Calculated properties

formula; case; method; remark; result
amorphous HfO2 on amorphous InGaZnO4; "O atom (bonded to 3 Hf at 2.06 to 2.12 Å; 3.3 Å from the defect's centre; 1.8 Å into the amorphous HfO2 from the interface) at interstitial O (charge -2; 1.1 Å into the amorphous InGaZnO4 from the interface) in a stack"; HSE06 ΔSCF; "atoms' shifts narrowly missed their lab check; one small model of the interface; includes a wider rearrangement of the stack; atoms move off their sites"; core-level O 1s binding-energy shift (relative to the mean line inside the amorphous HfO2 without the defect) -0.38 eV
bare β-Si3N4(0001); "O atom (bonded to C, and to Si of the surface; one of 2 alike) of intact adsorbed CO2, coverage 0.67 per nm²"; HSE06 ΔSCF on r2SCAN+rVV10 geometries; "not checked against measurements; the surface is metastable, as it has a lower form"; core-level O 1s binding-energy shift (relative to O bonded to C in gaseous CO2) -2.35 eV
a-Al2O3 (7.2 F/nm²); "O atom (bonded to H and O; donating an H bond to F) of intact adsorbed H2O2, areal coverage of 0.90 per square nanometer"; HSE06 ΔSCF on r2SCAN+rVV10 geometries; "not checked against measurements; one small patch, and a learned potential made the glass; the surface is metastable, as it has a lower form; a bond of the surface opens; less sure, as electrons probably drifted into a level that the hole pulls down"; core-level O 1s binding-energy shift (relative to O bonded to H and O in gaseous H2O2) 0.43 eV
SiO2 on Si0.75Ge0.25(110) pseudomorphic to Si; "O atom (bonded to 2 Si at 1.61 to 1.62 Å with an angle of 153°; 2.5 Å from the defect's centre; 4.9 Å into the amorphous SiO2 from the other interface) at an O vacancy (charge 0; 5.5 Å into the amorphous SiO2 from the interface) in a stack"; r2SCAN ΔSCF on HSE06 geometries; "atoms' shifts narrowly missed their lab check; one small model of the interface"; core-level O 1s binding-energy shift (relative to the mean line inside the amorphous SiO2 without the defect) -0.10 eV